DFT results

GGA-PBEsol run on BiCdSb (P1, triclinic) finished: D(E) averaged from about 0.4 eV below to about 0.4 eV above E_F = 0.416 states/eV per atom
WC run on L12 NbRu3 (Pm-3m, cubic) finished: D(E) averaged from about 0.4 eV below to about 0.4 eV above E_F = 1.091 states/eV per atom